DFT results

With r2SCAN, we obtain for ceria in #225 (cubic fluorite, shear plane (001), shear direction [100], all other σij = 0) a distance between the Ce-O neighbours that the load stretches most (at 17.5% shear strain) of 2.509 Å, a distance between the Ce-O neighbours that the load stretches most (at 21% shear strain) of 2.547 Å and a distance between the Ce-O neighbours that the load stretches most (at 24.5% shear strain) of 2.587 Å.